First-principles data

1. the reaction Ir(PF3)2* → Ir(PF3)* + PF3* on Ir(111): harmonic transition-state theory on r2SCAN+rVV10//rev-vdW-DF2 (remark: the same calculation in rev-vdW-DF2 missed its lab check on barriers; the saddle has no imaginary mode on a rigid slab) log10 of the forward rate coefficient in s⁻¹ at 200 °C 8.4, log10 of the forward rate coefficient in s⁻¹ at 300 °C 9.1, log10 of the forward rate coefficient in s⁻¹ at 400 °C 9.6, log10 of the reverse reaction rate per site in s⁻¹ at unit coverages and 300 °C 8.7
2. V3PN [Cmcm], r2SCAN structure, axes a < c < b: hybrid DFT (HSE06) average Fermi velocity 4.27 ×10⁵ m/s
3. vacant O site with NH introduced, located close to where amorphous SiO2 meets amorphous InGaZnO4 in model 2, 3.2 Å into the amorphous InGaZnO4 from interface 1: DFT (r2SCAN) (remark: one site in one model; a nearby site is lower; a lower state of another sort isn't counted; a lower structure may be missing; the passivant doesn't stay bonded at the defect; not checked against measurements) passivation reaction energy (negative if exothermic) exchanging atoms with N2 molecules and H2 molecules, Fermi level at mid-gap of amorphous InGaZnO4 -0.65 eV, passivation reaction energy ΔE (reactant NH3, product H2, negative if exothermic), EF at amorphous InGaZnO4 midgap 0.34 eV
4. amorphous In-Ga-Zn oxide (In:Ga:Zn = 10:1:1), In atom (neighbours O at 2.04, 2.13, 2.19 and 2.38 Å; H at 1.73 Å; nearest metal Zn at 3.15 Å; 1.73 Å from the defect) at interstitial H (charge -1; as H on metal; nearest metals In at 1.7 Å, In at 2.2 Å, Zn at 2.3 Å, Zn at 3.4 Å and In at 3.5 Å): HSE06 ΔSCF on r2SCAN geometries (remark: not checked against measurements; a learned potential made the glass; usually not the lowest form at this charge; includes a lasting rearrangement of the glass; without the cell's charged background, about 0.2 eV higher per unit of positive charge) In 3d chemical shift in binding energy, referenced to the average of all In sites in the defect-free film 0.21 eV
5. amorphous In-Ga-Zn oxide (In:Ga:Zn = 2:1:2), In atom (bonded to 6 O; 3.82 Å from the defect) at interstitial H (charge -1; as H on metal; nearest metals Zn at 1.8 Å, In at 1.8 Å, Zn at 3.0 Å, Ga at 3.0 Å and In at 3.0 Å): LAK on r2SCAN geometries (remark: such values missed their lab check, which had only other elements; a learned potential made the glass; usually not the lowest form at this charge; includes a lasting rearrangement of the glass) ¹¹⁵In NMR quadrupolar coupling parameter C_Q 183 MHz
6. dissociative attachment process e + BOI → O + BI⁻ in the gas phase: PBE0-D3(BJ)//ωB97X-D3(BJ) (remark: not checked against measurements) 0 K thermochemical limit for the reaction 7.76 eV
7. gaseous AlH2(AsH3), name: (arsine)dihydridoaluminium: ωB97M-V//ωB97X-D3(BJ) (remark: not checked against measurements) vertical IP 6.58 eV, adiabatic ionization energy 5.81 eV, vertical EA 0.53 eV, adiabatic electron affinity 1.01 eV, anion VDE 1.29 eV
8. the reaction Ru(CH2CHCHCH2)* → Ru* + CH2CHCHCH2* on Ru(10-15): rev-vdW-DF2 r(Ru···C) of the scissile bond in the transition structure 2.23 Å, magnitude of the imaginary vibrational wavenumber at the saddle point, slab kept rigid 91 1/cm, transition-state net Bader charge of the adsorbate -0.35 e, E_ZPE(TS) − E_ZPE(IS) -0.02 eV